First-principles data

barium calcium magnesium germanide Ba₄CaMg₃Ge₄ in Pm | PBEsol | heat of formation -0.55 eV atom⁻¹
Ir2Cu3Al3 in P3m1 | HSE06 | N(E) within ~0.4 eV of EF 0.285 states/eV per atom
YSeF (100) in P4/nmm, 11.5 Å thick film | HSE06 | calculated min. direct gap 2.412 eV
Co2Pt4CuAl in Cm | PBEsol (remark: without LO-TO splitting) | ω_max(Γ) 349 cm^-1
Zr-Ir-Fe-Co compound Zr₂Ir₂FeCo in C2/m | r2SCAN | total magnetic moment per atom 0.69 μB per atom
copper manganese gallium selenide CuMn₄GaSe₈ in I4̄m2, neutral Se vacancy (next to 1 Cu and 3 Mn), 28-site supercell, all Δμ = 0 relative to the elemental phases | PBEsol | formation energy 2.22 eV
Sr-In-Rh-Sn compound Sr₂InRh₃Sn₄ in P4̄m2, neutral Sn vacancy (site 2 of 3), 30-site supercell, all Δμ = 0 relative to the elemental phases | SevenNet-l3i5 (machine-learned potential) | formation energy 2.38 eV
strontium nickel germanide SrNiGe₂ in Cmcm, (001)-oriented surface, 6.3 Å thick film | r2SCAN | surface formation energy 1.00 J/m²
copper phosphide Cu₈P in I4/mmm, (100)-oriented surface, 7.6 Å thick film | r2SCAN | surface formation energy 1.50 J/m²
Ir-Ni compound IrNi₅ in Amm2, (010)-oriented surface, 7.6 Å thick film | PBEsol | surface formation energy 2.70 J/m²
Al-Co-Ni compound Al₁₂Co₂Ni in C2/m | r2SCAN | heat of formation -0.17 eV atom⁻¹
Ta-V-Ru compound Ta₆VRu in I4/mmm, Mo at the vanadium position, 1 of 4 replaced | r2SCAN | lattice parameter along the a axis 4.536 Å | cell parameter along the c axis 13.10 Å | average bond length at the dopant site (8 nearest neighbors) 2.758 Å | relative change in mean atomic volume 0.352 %
cobalt gallium germanide Co₃Ga₂Ge₂ in Immm | PBEsol | heat of formation -0.27 eV atom⁻¹
cobalt zirconium silicide Co₂Zr₃Si₄ in C2/m, Mo at the Zr position (13-fold site), 1 of 9 replaced | PBEsol | substitutional energy 1.52 eV
ZrRhAl5 in P4/mmm, neutral Rh interstitial, 28-atom cell, from the pure elements | PBEsol | formation energy -1.40 eV
Fe (112̄0) in P6/mmm, 9.5 Å thick film | r2SCAN (remark: doubtful) | workfunction 4.92 eV [experiment: Fe (Im-3m): work function 4.81 eV]
Li₂InSbSe₄ (100) in I4̄m2, 5.6 Å thick film | HSE06 (remark: doubtful: this k-mesh is coarse for a metal) | electron affinity 4.08 eV
Nb-Ru-Pt compound Nb₅Ru₆Pt in Immm | r2SCAN | N(E) within ~0.4 eV of EF 0.680 states/eV per atom
lithium yttrium bismuth telluride Li₂YBiTe₄ in P2/m | PBEsol | calculated largest gap near EF 1.260 eV | calculated E_LUMO − E_HOMO 1.260 eV
Sr-Au-In compound SrAuIn in Pnma, (100)-oriented surface, 15.3 Å thick film | r2SCAN+SOC | N(E) within ~0.2 eV of EF 0.545 states/eV per atom
BaAu₂SiSe₄ in I222, neutral Si-on-Au antisite defect, simulation box of 32 atoms | PBEsol (remark: doubtful: the moment doesn't fit the electron count, so bands are partly filled on this k-mesh) | net μ_spin per cell 0.812 μ_B | maximum local spin moment 0.135 μ_B
Au-Cu compound Au₃Cu in Pm3̄m, (311)-oriented surface, 4.8 Å thick film | EAM (force field) | surface formation energy 1.44 J/m²
Al2SiTe in I-42d | PBEsol (remark: doubtful) | average electron effective mass 0.33 m_0
Hf-Pt-Zn compound Hf₂Pt₉Zn in P4/mmm, Au at the Pt position (site 2 of 4), 1 of 18 replaced | PBEsol | substitutional energy 0.69 eV